| crystal | case | theory | remark | result |
|---|---|---|---|---|
| bare TiN(100) | reaction [C2H3O2]* + Ru(cymene)(chd) → [C2H3O2]Ru(cymene)* + chd (Ru(cymene)(chd) = (1,3-cyclohexadiene)(p-cymene)ruthenium) at a full inhibitor layer of acetic acid (bound by AcOH → C2H3O2* + ½ H2; 5.6 per nm²), 1.78 nm² cell | optB88-vdW//r2SCAN+rVV10 | not checked against measurements; from a constrained structure, not a true saddle; its electronic state is in doubt | transition-state energy (relative to the separated reactants) 4.19 eV; activation barrier (from the adsorbed state) 5.02 eV |
| clean ruthenium (0001) surface | reaction [C3H3N2]* + Ru(tmm)(CO)3 → [C3H3N2]Ru(tmm)(CO)2* + CO (Ru(tmm)(CO)3 = tricarbonyl(trimethylenemethane)ruthenium) at a full inhibitor layer of imidazole (bound by imidazole → C3H3N2* + ½ H2; 4.4 per nm²), less one molecule per cell,, 1.57 nm² cell | rev-vdW-DF2//r2SCAN+rVV10 | not checked against measurements; other bonds change too | reaction energy (from the separated reactants to the adsorbed products) -1.70 eV; reaction energy (from the separated reactants to the separated products) 0.23 eV |
| amorphous HfO₂ surface bearing 6.7 OH groups per nm² | reaction O-H* + HfCl4 → O-HfCl3* + HCl at a full inhibitor layer of benzoic acid (bound by PhCOOH + OH* → C7H5O2* + H2O; 5.0 per nm²), less one molecule per cell,, 1.19 nm² cell, gas at 10 Pa | transition-state theory on ωB97M-V//r2SCAN+rVV10 | not checked against measurements; a higher saddle may lie on the way; a surface atom is drawn up, over an unknown barrier; an unconfirmed saddle; one patch of a glass that a learned potential made; the inhibitors move aside, over an unknown barrier; with estimated vibrations | Arrhenius activation energy of the reaction from the adsorbed state (250 °C) 0.55 eV; log10 of the rate constant of the reaction from the adsorbed state in s⁻¹ (250 °C) 6.8; log10 of the reaction probability per collision (250 °C) -4.4 |
| α-cristobalite SiO₂(101) at a coverage of 4.9 Cl nm⁻² | reaction RuCp2 → Ru(C5H5)* + C5H5* (opening one of the surface's Si-O bonds; RuCp2 = bis(cyclopentadienyl)ruthenium), 1.63 nm² cell, gas at 10 Pa | transition-state theory on rev-vdW-DF2//r2SCAN+rVV10 | this method missed its lab check on sticking probabilities; other bonds change too; the product can fall back, so it assumes a further step that takes 1 s; with estimated vibrations | log10 of the net rate per site in s⁻¹, ignoring competing reactions (150 °C) -76.8; log10 of the net rate per site in s⁻¹, ignoring competing reactions (250 °C) -64.5; log10 of the net rate per site in s⁻¹, ignoring competing reactions (350 °C) -56.1; log10 of the net rate per site in s⁻¹, ignoring competing reactions (450 °C) -50.0 |